Computed values

Q: What does PBEsol give for monoclinic Pd₅Si₆ (C2/c, #15) (pressurized to 6 GPa)?
A: The density of states within about 0.4 eV of the Fermi level is 0.304 states/eV per atom.